Computed values

Compound	Space group	Theory	Result	measured
CsCl-type CsBr	Pm-3m	HSE06	calculated E_g^dir 5.78 eV	band gap 7.3 eV (CsCl type, mostly low-temperature values)
LiNiF3	Pnma, #62	LDA	calculated E_g^dir 1.08 eV	-
NaBaInAs2	I-4m2, #119	HSE06	calculated E_g^dir 0.29 eV	-
Cs2Ag2GeTe4	Ibam, #72	HSE06	calculated E_g^dir 1.50 eV	-
RbCdBr3	I4/mcm, #140	HSE06	calculated E_g^dir 2.51 eV	-
Li3YCl6	R3, #146	HSE06	calculated E_g^dir 6.61 eV	-
CaPtO3	Cmcm	HSE06	calculated E_g^dir 3.21 eV; calculated band-gap energy (incl. SOC) 3.14 eV	-
TlLa5Se8	I-4	HSE06	calculated E_g^dir 2.27 eV	-
BeCO3	Ama2, #40	PBE0	calculated E_g^dir 8.98 eV; density ρ 2.25 g/cm^3; decomposition energy (negative if stable) -62 meV per atom	-
ZnMn2O3	P-4m2	HSE06	calculated E_g^dir 1.90 eV; density ρ 4.86 g/cm^3	-
K2ZnAs2	C2/c	HSEsol	calculated E_g^dir 1.56 eV; density ρ 3.47 g/cm^3; decomposition energy (negative if stable) 114 meV per atom	-
WNCl3	P42nm, #102	HSE06	calculated E_g^dir 2.84 eV	-
CoMnPN3	Cc, #9	HSE06	calculated E_g^dir 3.02 eV	-
HgAu2S2	P21, #4	HSE06	calculated E_g^dir 1.94 eV	-
Cu2TiBr6	C2/m, #12	HSE06	calculated E_g^dir 1.80 eV	-
Cs2RbInBr6	Fm-3m, #225	HSE06	calculated E_g^dir 3.92 eV	-
TlAgHgTe2	Pnma, #62	r²SCAN+rVV10	calculated E_g^dir 0.52 eV	-
NaHfON	R-3m, #166	HSE06	calculated E_g^dir 5.15 eV	-
NaAgPdBr6	R3, #146	HSE06	calculated E_g^dir 1.33 eV	-
FeOCl	Pmn21, #31	r²SCAN+rVV10	calculated E_g^dir 1.40 eV	-
Zn(OH)2	P21, #4	HSE06	calculated E_g^dir 4.33 eV	-
Cu3BS3	C2221	HSE06	calculated E_g^dir 2.10 eV; density ρ 4.90 g/cm^3; decomposition energy (negative if stable) 112 meV per atom	-
Ba2CoTaO6	C2/c, #15	r²SCAN+U	calculated E_g^dir 1.56 eV	-
Na2UF6	Immm, #71	r2SCAN	calculated E_g^dir 1.20 eV	-